{"compound": "Zr4In2N", "space_group": "I41/amd", "method": "GGA-PBEsol", "G [GPa]": 58, "Young's modulus of elasticity [GPa]": 152}
{"compound": "rock salt PbSe", "space_group": "Fm-3m", "measured": "shear modulus = 25.4 GPa, Young's modulus = 64.3 GPa (polycrystal, resonant ultrasound spectroscopy)", "method": "r2SCAN+rVV10", "G [GPa]": 31, "Young's modulus of elasticity [GPa]": 77}
{"compound": "SrPb2(BO3)2", "space_group": "P-3", "method": "r2SCAN+rVV10", "G [GPa]": 17, "Young's modulus of elasticity [GPa]": 43}
{"compound": "bismuth tantalum oxide (BiTa3O9)", "space_group": "P2_1/m", "method": "r2SCAN+rVV10", "G [GPa]": 85, "Young's modulus of elasticity [GPa]": 211}
{"compound": "MnCo5Ga4", "space_group": "R-3m", "method": "r²SCAN", "G [GPa]": 75, "Young's modulus of elasticity [GPa]": 198}
{"compound": "Cu3GaS4", "space_group": "I-42m", "method": "r²SCAN", "G [GPa]": 27, "Young's modulus of elasticity [GPa]": 72}
{"compound": "calcium bismuth scandium oxide (Ca2BiScO6)", "space_group": "P2_1/c", "method": "r2SCAN+rVV10", "G [GPa]": 81, "Young's modulus of elasticity [GPa]": 207}
{"compound": "intermetallic Co2In3", "space_group": "C2/m", "method": "r²SCAN", "G [GPa]": 45, "Young's modulus of elasticity [GPa]": 114}
{"compound": "intermetallic Zr3Cu2Tl2", "space_group": "Cmmm", "method": "r²SCAN", "G [GPa]": 47, "Young's modulus of elasticity [GPa]": 124}
{"compound": "ZrTiN", "space_group": "I41md", "method": "r²SCAN", "G [GPa]": 96.5, "Young's modulus of elasticity [GPa]": 244}
{"compound": "Pr4Cu2O7", "space_group": "C2/m", "method": "r2SCAN+rVV10", "G [GPa]": 51, "Young's modulus of elasticity [GPa]": 135}
{"compound": "strontium copper thorium selenide (Sr2Cu2ThSe5)", "space_group": "C2/m", "method": "r2SCAN+rVV10", "G [GPa]": 26, "Young's modulus of elasticity [GPa]": 67}
{"compound": "gallium vanadium oxide (Ga2VO4)", "space_group": "Imma", "method": "r2SCAN+U+rVV10", "G [GPa]": 83, "Young's modulus of elasticity [GPa]": 218}
{"compound": "intermetallic YCoCu", "space_group": "Imma", "method": "r²SCAN", "G [GPa]": 38, "Young's modulus of elasticity [GPa]": 100}
{"compound": "lead zirconium oxide (PbZr2O6)", "space_group": "P-31m", "method": "r²SCAN", "G [GPa]": 80, "Young's modulus of elasticity [GPa]": 207}
{"compound": "Heusler Pd2MnAl", "space_group": "Fm-3m", "method": "r²SCAN", "G [GPa]": 42, "Young's modulus of elasticity [GPa]": 115}
{"compound": "BaMn2As2", "space_group": "I4/mmm", "method": "r²SCAN", "G [GPa]": 30, "Young's modulus of elasticity [GPa]": 74}
{"compound": "calcium molybdenum oxide (CaMo2O4)", "space_group": "Fd-3m", "method": "r2SCAN+U", "G [GPa]": 25, "Young's modulus of elasticity [GPa]": 72}
{"compound": "SrGe(PO4)2", "space_group": "C2/m", "method": "r²SCAN", "G [GPa]": 60, "Young's modulus of elasticity [GPa]": 147}
{"compound": "As2TeSe2", "space_group": "R3m", "method": "r2SCAN+rVV10", "G [GPa]": 22, "Young's modulus of elasticity [GPa]": 56}
{"compound": "Mg2GaSbN4", "space_group": "Pmn2_1", "method": "r2SCAN+rVV10", "G [GPa]": 74, "Young's modulus of elasticity [GPa]": 189}
{"compound": "ordered CdSe0.8S0.2", "space_group": "P3m1", "method": "r2SCAN+rVV10", "G [GPa]": 14, "Young's modulus of elasticity [GPa]": 39}
{"compound": "ordered ZnSe0.5S0.5", "space_group": "P-4m2", "method": "r2SCAN+rVV10", "G [GPa]": 32, "Young's modulus of elasticity [GPa]": 85}
{"compound": "ordered Sn0.5Ge0.5O2", "space_group": "Cmmm", "method": "r²SCAN", "G [GPa]": 118, "Young's modulus of elasticity [GPa]": 302}
{"compound": "Chevrel-phase Mo3S4", "method": "GGA-PBEsol", "G [GPa]": 34, "Young's modulus of elasticity [GPa]": 89}
{"compound": "sodium silver gallium fluoride (NaAg2GaF6)", "space_group": "P2_1/c", "method": "r²SCAN", "G [GPa]": 22, "Young's modulus of elasticity [GPa]": 58}
{"compound": "lutetium uranium oxide (Lu2UO6)", "space_group": "P2/c", "method": "r²SCAN", "G [GPa]": 76, "Young's modulus of elasticity [GPa]": 198}
{"compound": "BiCu7O12", "space_group": "Im-3", "method": "r2SCAN+U", "G [GPa]": 95, "Young's modulus of elasticity [GPa]": 245}
{"compound": "intermetallic Fe3Co7", "space_group": "C2/m", "method": "r²SCAN", "G [GPa]": 110, "Young's modulus of elasticity [GPa]": 280}
{"compound": "YBi(AsO4)2", "space_group": "I-4m2", "method": "r²SCAN", "G [GPa]": 48, "Young's modulus of elasticity [GPa]": 128}
{"compound": "gamma-CsPbI3", "space_group": "Pnma", "method": "r2SCAN+rVV10", "G [GPa]": 7, "Young's modulus of elasticity [GPa]": 17}
{"compound": "La10Si8O3", "space_group": "P6/mmm", "method": "r²SCAN", "G [GPa]": 51, "Young's modulus of elasticity [GPa]": 127}